crystal, system, functional, remark, result
amorphous Ga-Zn mixed oxide with a molar Ga-to-Zn ratio of 5:1, "O atom (bonded to 3 Ga; 3.76 Å from the defect) at interstitial H (charge +1; as a hydroxyl; nearest metals Ga at 2.3 Å, Ga at 2.4 Å, Ga at 2.6 Å, Zn at 2.6 Å and Ga at 3.1 Å)", DFT (r2SCAN), "not checked against measurements; a learned potential made the glass; without the cell's charged background, about 0.2 eV higher per unit of positive charge; with the core hole its sign may differ", initial-state O 1s binding-energy shift (relative to its element's mean in the defect-free film) 0.72 eV; initial-state O 1s binding-energy shift (relative to the same atom without the defect) 0.13 eV
amorphous In-Ga-Zn oxide (In:Ga:Zn = 1:4:1), "O atom (bonded to 3 Ga; 3.34 Å from the defect) at interstitial H (charge -1; as H on metal; nearest metals Ga at 1.7 Å, Zn at 1.9 Å, Ga at 2.5 Å, Ga at 2.6 Å and Ga at 3.2 Å)", DFT (r2SCAN), "not checked against measurements; a learned potential made the glass; usually not the lowest form at this charge; without the cell's charged background, about 0.2 eV higher per unit of positive charge; with the core hole its sign may differ", initial-state O 1s binding-energy shift (relative to its element's mean in the defect-free film) 0.59 eV; initial-state O 1s binding-energy shift (relative to the same atom without the defect) -0.10 eV
amorphous InGaZnO_x (In/Ga/Zn molar ratio 2/3/1), "O atom (neighbours Ga at 1.84 Å (which has 4 O), Ga at 1.86 Å (4 O), Zn at 2.01 Å (5 O)), sample 3, generated by quenching, no defect introduced", DFT (r2SCAN), not checked against measurements; a learned potential made the glass, initial-state O 1s binding-energy shift (relative to its element's mean in the defect-free film) -0.14 eV
amorphous Ga-Zn mixed oxide with a molar Ga-to-Zn ratio of 2:1, "O atom (bonded to 2 Ga and 1 Zn; 2.71 Å from the defect) at interstitial H (charge -1; as a hydroxyl; nearest metals Ga at 2.4 Å, Ga at 2.6 Å, Ga at 2.8 Å, Ga at 2.9 Å and Ga at 3.1 Å)", DFT (r2SCAN), "not checked against measurements; a learned potential made the glass; metals trap two of the electrons; without the cell's charged background, about 0.2 eV higher per unit of positive charge; with the core hole its sign may differ", initial-state O 1s binding-energy shift (relative to its element's mean in the defect-free film) -0.54 eV; initial-state O 1s binding-energy shift (relative to the same atom without the defect) -0.48 eV
amorphous InGaZnO_x (In/Ga/Zn molar ratio 4/2/3), "O atom (bonded to 3 In; 3.14 Å from the defect) at an O vacancy with one H 3.7 Å away (charge -1; as H on metal; the missing O was bonded to 1 In, 1 Ga and 2 Zn; the metals nearest to the vacant site are Zn at 1.6 Å, In at 2.0 Å, In at 2.2 Å, Zn at 2.3 Å and Ga at 3.0 Å)", DFT (r2SCAN), "not checked against measurements; a learned potential made the glass; it may ionize in a larger cell; metals trap two of the electrons, and in HSE06 such forms are almost never as stable as charge +1; without the cell's charged background, about 0.2 eV higher per unit of positive charge; with the core hole its sign may differ", initial-state O 1s binding-energy shift (relative to its element's mean in the defect-free film) -0.26 eV; initial-state O 1s binding-energy shift (relative to the same atom without the defect) 0.07 eV
amorphous Ga-Zn oxide (Ga:Zn = 1:1), "O atom (bonded to 2 Ga and 1 Zn; 3.94 Å from the defect) at interstitial H (charge +1; as a hydroxyl; nearest metals Zn at 2.2 Å, Ga at 2.3 Å, Zn at 2.4 Å, Zn at 2.6 Å and Ga at 2.6 Å)", DFT (r2SCAN), "not checked against measurements; a learned potential made the glass; without the cell's charged background, about 0.2 eV higher per unit of positive charge; with the core hole its sign may differ", initial-state O 1s binding-energy shift (relative to its element's mean in the defect-free film) 0.12 eV; initial-state O 1s binding-energy shift (relative to the same atom without the defect) 0.26 eV
amorphous In-Ga oxide (In:Ga = 1:2), "O atom (bonded to 1 In and 2 Ga; 2.79 Å from the defect) at interstitial H (charge -1; as H on metal; nearest metals Ga at 1.7 Å, In at 1.9 Å, Ga at 3.1 Å, Ga at 3.2 Å and In at 3.2 Å)", DFT (r2SCAN), "not checked against measurements; a learned potential made the glass; usually not the lowest form at this charge; includes a lasting rearrangement of the glass; without the cell's charged background, about 0.2 eV higher per unit of positive charge; with the core hole its sign may differ", initial-state O 1s binding-energy shift (relative to its element's mean in the defect-free film) -0.20 eV; initial-state O 1s binding-energy shift (relative to the same atom without the defect) 0.06 eV
amorphous InGaZnO_x (In/Ga/Zn molar ratio 1/3/6), "O atom (bonded to 1 In, 1 Ga and 1 Zn; 3.79 Å from the defect) at interstitial H (charge -1; as H on metal; nearest metals Zn at 1.7 Å, Zn at 1.7 Å, Zn at 3.1 Å, Zn at 3.1 Å and Zn at 3.3 Å)", DFT (r2SCAN), "not checked against measurements; a learned potential made the glass; usually not the lowest form at this charge; without the cell's charged background, about 0.2 eV higher per unit of positive charge; with the core hole its sign may differ", initial-state O 1s binding-energy shift (relative to its element's mean in the defect-free film) 0.06 eV; initial-state O 1s binding-energy shift (relative to the same atom without the defect) 0.01 eV
amorphous Ga-Zn oxide (Ga:Zn = 1:2), "O atom (bonded to 2 Ga and 1 Zn; 1.89 Å from the defect) at interstitial H (charge +1; as a hydroxyl; nearest metals Zn at 2.3 Å, Zn at 2.4 Å, Ga at 2.5 Å, Zn at 2.5 Å and Zn at 2.5 Å)", DFT (r2SCAN), "not checked against measurements; a learned potential made the glass; without the cell's charged background, about 0.2 eV higher per unit of positive charge; with the core hole its sign may differ", initial-state O 1s binding-energy shift (relative to its element's mean in the defect-free film) 0.21 eV; initial-state O 1s binding-energy shift (relative to the same atom without the defect) 0.40 eV
amorphous In-Ga-Zn oxide (In:Ga:Zn = 2:1:3), "O atom (bonded to 1 In and 2 Zn; 3.09 Å from the defect) at interstitial H (charge -1; as H on metal; nearest metals In at 1.8 Å, Ga at 1.9 Å, Zn at 2.5 Å, Zn at 3.2 Å and In at 3.3 Å)", DFT (r2SCAN), "not checked against measurements; a learned potential made the glass; usually not the lowest form at this charge; includes a lasting rearrangement of the glass; without the cell's charged background, about 0.2 eV higher per unit of positive charge; with the core hole its sign may differ", initial-state O 1s binding-energy shift (relative to its element's mean in the defect-free film) -0.67 eV; initial-state O 1s binding-energy shift (relative to the same atom without the defect) -0.10 eV
amorphous In-Zn oxide (In:Zn = 1:1), "O atom (bonded to 1 In and 3 Zn; 3.45 Å from the defect) at an O vacancy (charge +2; the missing O was bonded to 1 In and 2 Zn; nearest metals Zn at 2.0 Å, Zn at 2.1 Å, In at 2.2 Å, Zn at 3.4 Å and Zn at 3.6 Å)", DFT (r2SCAN), "not checked against measurements; a learned potential made the glass; without the cell's charged background, about 0.2 eV higher per unit of positive charge; with the core hole its sign may differ", initial-state O 1s binding-energy shift (relative to its element's mean in the defect-free film) 0.12 eV; initial-state O 1s binding-energy shift (relative to the same atom without the defect) 0.12 eV
amorphous In-Zn mixed oxide with a molar In-to-Zn ratio of 1:5, "O atom (bonded to 1 In and 3 Zn; 2.57 Å from the defect) at an O vacancy (charge +2; the missing O was bonded to 4 Zn; nearest metals Zn at 1.7 Å, Zn at 2.4 Å, Zn at 2.7 Å, Zn at 2.9 Å and In at 3.1 Å)", DFT (r2SCAN), "not checked against measurements; a learned potential made the glass; includes a lasting rearrangement of the glass; without the cell's charged background, about 0.2 eV higher per unit of positive charge; with the core hole its sign may differ", initial-state O 1s binding-energy shift (relative to its element's mean in the defect-free film) 0.20 eV; initial-state O 1s binding-energy shift (relative to the same atom without the defect) 0.28 eV
amorphous In-Ga oxide (In:Ga = 1:5), "O atom (bonded to 3 Ga; 3.65 Å from the defect) at an O vacancy (charge 0; the missing O was bonded to 1 In and 2 Ga; nearest metals Ga at 1.6 Å, Ga at 2.1 Å, In at 2.2 Å, Ga at 3.0 Å and Ga at 3.3 Å)", DFT (r2SCAN), not checked against measurements; a learned potential made the glass; with the core hole its sign may differ, initial-state O 1s binding-energy shift (relative to its element's mean in the defect-free film) 0.24 eV; initial-state O 1s binding-energy shift (relative to the same atom without the defect) -0.06 eV
amorphous InGaZnO_x (In/Ga/Zn molar ratio 5/1/6), "O atom (bonded to 3 In; 3.60 Å from the defect) at an O vacancy (charge 0; the missing O was bonded to 2 In and 2 Zn; nearest metals In at 1.8 Å, In at 1.9 Å, Zn at 2.0 Å, Zn at 2.6 Å and Ga at 3.7 Å)", DFT (r2SCAN), not checked against measurements; a learned potential made the glass; with the core hole its sign may differ, initial-state O 1s binding-energy shift (relative to its element's mean in the defect-free film) -0.86 eV; initial-state O 1s binding-energy shift (relative to the same atom without the defect) -0.34 eV
amorphous In-Ga-Zn oxide (In:Ga:Zn = 2:1:1), "O atom (bonded to 1 In, 1 Ga and 1 Zn; 3.72 Å from the defect) at an O vacancy (charge 0; the missing O was bonded to 3 In and 1 Zn; nearest metals In at 1.8 Å, Zn at 2.1 Å, In at 2.3 Å, In at 2.3 Å and Ga at 3.3 Å)", DFT (r2SCAN), not checked against measurements; a learned potential made the glass; with the core hole its sign may differ, initial-state O 1s binding-energy shift (relative to its element's mean in the defect-free film) -0.31 eV; initial-state O 1s binding-energy shift (relative to the same atom without the defect) 0.03 eV
amorphous In-Ga-Zn oxide (In:Ga:Zn = 1:1:2), "O atom (bonded to 1 In and 3 Zn; 3.02 Å from the defect) at an O vacancy holding one H (charge -1; as H on metal; the missing O was bonded to 1 In, 1 Ga and 2 Zn; nearest metals In at 2.0 Å, Zn at 2.0 Å, Zn at 2.1 Å, Ga at 2.2 Å and Zn at 3.4 Å)", DFT (r2SCAN), "not checked against measurements; a learned potential made the glass; metals trap two of the electrons, and in HSE06 such forms are almost never as stable as charge +1; without the cell's charged background, about 0.2 eV higher per unit of positive charge; with the core hole its sign may differ", initial-state O 1s binding-energy shift (relative to its element's mean in the defect-free film) -0.46 eV; initial-state O 1s binding-energy shift (relative to the same atom without the defect) -0.18 eV
Ga₂O₃ in the amorphous phase, "O atom (bonded to 3 Ga; 3.14 Å from the defect) at interstitial H (charge +1; as a hydroxyl; nearest metals Ga at 2.3 Å, Ga at 2.4 Å, Ga at 2.7 Å, Ga at 2.7 Å and Ga at 3.0 Å)", DFT (r2SCAN), "not checked against measurements; a learned potential made the glass; without the cell's charged background, about 0.2 eV higher per unit of positive charge; with the core hole its sign may differ", initial-state O 1s binding-energy shift (relative to its element's mean in the defect-free film) -0.11 eV; initial-state O 1s binding-energy shift (relative to the same atom without the defect) 0.05 eV
amorphous In-Ga oxide (In:Ga = 3:1), "O atom (bonded to 3 In and 1 Ga; 3.52 Å from the defect) at interstitial H (charge +1; as a hydroxyl; nearest metals In at 2.4 Å, In at 2.4 Å, In at 2.8 Å, In at 2.9 Å and In at 2.9 Å)", DFT (r2SCAN), "not checked against measurements; a learned potential made the glass; without the cell's charged background, about 0.2 eV higher per unit of positive charge; with the core hole its sign may differ", initial-state O 1s binding-energy shift (relative to its element's mean in the defect-free film) -0.02 eV; initial-state O 1s binding-energy shift (relative to the same atom without the defect) 0.21 eV
In₂O₃ in the amorphous phase, "O atom (bonded to 3 In; to 4 In without the defect; 3.58 Å from the defect) at interstitial H (charge -1; as a hydroxyl; nearest metals In at 2.3 Å, In at 2.7 Å, In at 2.7 Å, In at 2.8 Å and In at 3.1 Å)", DFT (r2SCAN), "not checked against measurements; a learned potential made the glass; it may ionize in a larger cell; metals trap two of the electrons, and in HSE06 such forms are almost never as stable as charge +1; includes a lasting rearrangement of the glass; without the cell's charged background, about 0.2 eV higher per unit of positive charge; with the core hole its sign may differ", initial-state O 1s binding-energy shift (relative to its element's mean in the defect-free film) -0.41 eV; initial-state O 1s binding-energy shift (relative to the same atom without the defect) -0.42 eV
amorphous InGaZnO_x (In/Ga/Zn molar ratio 1/3/2), "O atom (bonded to 1 In and 2 Zn; to 1 In and 3 Zn without the defect; 3.45 Å from the defect) at an O vacancy with one H 3.9 Å away (charge -1; as H on metal; the missing O was bonded to 2 Ga and 1 Zn; the metals nearest to the vacant site are Zn at 1.2 Å, Ga at 1.8 Å, Ga at 2.2 Å, Zn at 3.1 Å and Zn at 3.6 Å)", DFT (r2SCAN), "not checked against measurements; a learned potential made the glass; metals trap two of the electrons, and in HSE06 such forms are almost never as stable as charge +1; includes a lasting rearrangement of the glass; without the cell's charged background, about 0.2 eV higher per unit of positive charge; with the core hole its sign may differ", initial-state O 1s binding-energy shift (relative to its element's mean in the defect-free film) -0.47 eV; initial-state O 1s binding-energy shift (relative to the same atom without the defect) -0.39 eV
amorphous InGaZnO_x (In/Ga/Zn molar ratio 4/1/1), "O atom (bonded to 2 In and 1 Zn; 2.95 Å from the defect) at an O vacancy with one H 4.0 Å away (charge -1; as H on metal; the missing O was bonded to 4 In; the metals nearest to the vacant site are In at 1.7 Å, In at 1.9 Å, In at 2.0 Å, Zn at 3.7 Å and Ga at 3.8 Å)", DFT (r2SCAN), "not checked against measurements; a learned potential made the glass; metals trap two of the electrons, and in HSE06 such forms are almost never as stable as charge +1; without the cell's charged background, about 0.2 eV higher per unit of positive charge; with the core hole its sign may differ", initial-state O 1s binding-energy shift (relative to its element's mean in the defect-free film) -0.28 eV; initial-state O 1s binding-energy shift (relative to the same atom without the defect) 0.04 eV
InGaZnO₄ in the amorphous phase, "O atom (bonded to 2 Ga and 1 Zn; 3.40 Å from the defect) at an O vacancy holding one H (charge -1; as H on metal; the missing O was bonded to 1 In and 2 Ga; nearest metals Ga at 1.7 Å, Ga at 1.8 Å, In at 2.4 Å, Zn at 2.8 Å and Zn at 3.2 Å)", DFT (r2SCAN), "not checked against measurements; a learned potential made the glass; metals trap two of the electrons, and in HSE06 such forms are almost never as stable as charge +1; without the cell's charged background, about 0.2 eV higher per unit of positive charge; with the core hole its sign may differ", initial-state O 1s binding-energy shift (relative to its element's mean in the defect-free film) 0.30 eV; initial-state O 1s binding-energy shift (relative to the same atom without the defect) 0.09 eV
amorphous InGaZnO_x (In/Ga/Zn molar ratio 3/2/1), "O atom (bonded to 2 In and 2 Ga; 3.22 Å from the defect) at interstitial H (charge -1; as H on metal; nearest metals Zn at 1.7 Å, Zn at 1.8 Å, Ga at 3.1 Å, Zn at 3.1 Å and Ga at 3.2 Å)", DFT (r2SCAN), "not checked against measurements; a learned potential made the glass; usually not the lowest form at this charge; without the cell's charged background, about 0.2 eV higher per unit of positive charge; with the core hole its sign may differ", initial-state O 1s binding-energy shift (relative to its element's mean in the defect-free film) 1.29 eV; initial-state O 1s binding-energy shift (relative to the same atom without the defect) -0.07 eV
amorphous In-Ga oxide (In:Ga = 2:1), "O atom (bonded to 3 In and 1 Ga; 2.49 Å from the defect) at an O vacancy with one H 4.3 Å away (charge -1; as H on metal; the missing O was bonded to 2 In and 1 Ga; the metals nearest to the vacant site are In at 1.8 Å, In at 2.0 Å, In at 2.2 Å, In at 2.3 Å and In at 3.8 Å)", DFT (r2SCAN), "not checked against measurements; a learned potential made the glass; it may ionize in a larger cell; metals trap two of the electrons, and in HSE06 such forms are almost never as stable as charge +1; without the cell's charged background, about 0.2 eV higher per unit of positive charge; with the core hole its sign may differ", initial-state O 1s binding-energy shift (relative to its element's mean in the defect-free film) -0.20 eV; initial-state O 1s binding-energy shift (relative to the same atom without the defect) -0.37 eV